altaite (PbTe), (001)-oriented surface, slab thickness = 9.6 Å by GGA-PBEsol → mean distance to the nearest neighbour 3.130 Å, distance between the film's outermost nuclei 6.370 Å, shortest distance between two atoms 3.075 Å
NbAs (I4<sub>1</sub>md, tetragonal), (110)-oriented surface, slab thickness = 4.9 Å by GGA-PBEsol → mean distance to the nearest neighbour 2.587 Å, distance between the film's outermost nuclei 3.975 Å, shortest distance between two atoms 2.562 Å
TaC, thin film exposing the (110) face, ≈8 Å thick, Ta → Ti substitution at the outermost Ta sites by GGA-PBEsol → mean distance to the nearest neighbour 2.105 Å, height between the outermost atoms 6.136 Å, distance from a replaced site to the nearest atom of the rest of the film 2.043 Å
Ag<sub>2</sub>SnTe<sub>3</sub> (Imm2, orthorhombic), (100)-oriented surface, slab thickness = 9.1 Å by GGA-PBEsol → mean distance to the nearest neighbour 2.715 Å, distance between the film's outermost nuclei 7.426 Å, shortest distance between two atoms 2.687 Å
GeSb<sub>2</sub>S<sub>2</sub>Te<sub>2</sub> (R3m, rhombohedral), two-dimensional structure, 1 monolayer by rVV10 → mean distance to the nearest neighbour 2.834 Å, height between the outermost atoms 10.95 Å, lattice constant a 4.111 Å
CuNi<sub>3</sub>Sn<sub>2</sub> (Immm, orthorhombic), (001)-oriented surface, slab thickness = 19.1 Å by GGA-PBE → mean distance to the nearest neighbour 2.543 Å, distance between the film's outermost nuclei 16.89 Å, shortest distance between two atoms 2.463 Å
orthorhombic ZnSiN2 (Pna21), (100) surface, 7.9 Å film by r2SCAN meta-GGA → mean distance to the nearest neighbour 1.743 Å, distance between the film's outermost nuclei 6.338 Å, shortest distance between two atoms 1.637 Å
BiVSe<sub>4</sub> (P2/m, monoclinic), two-dimensional structure, 1 monolayer by PBE+D3(BJ) (remark: doubtful: the cell's symmetry or starting geometry may have kept it from a lower structure) → mean distance to the nearest neighbour 2.556 Å
TaNbN2 (P-6m2), (11-20) surface, 5.9 Å film by GGA-PBEsol → mean distance to the nearest neighbour 2.099 Å, distance between the film's outermost nuclei 4.207 Å, shortest distance between two atoms 2.034 Å
ScGeBiTe<sub>4</sub> (R3m, rhombohedral), two-dimensional structure, 1 monolayer by r2SCAN+rVV10 → mean distance to the nearest neighbour 2.954 Å, height between the outermost atoms 10.68 Å, lattice constant a 4.244 Å
MgZrN2 (R-3m), (10-10) surface, 5.6 Å film by GGA-PBE → mean distance to the nearest neighbour 2.011 Å, distance between the film's outermost nuclei 4.381 Å, shortest distance between two atoms 1.949 Å
TiVSi<sub>4</sub> (Amm2, orthorhombic), (010)-oriented surface, slab thickness = 8.7 Å by GGA-PBE → mean distance to the nearest neighbour 2.463 Å, distance between the film's outermost nuclei 7.332 Å, shortest distance between two atoms 2.383 Å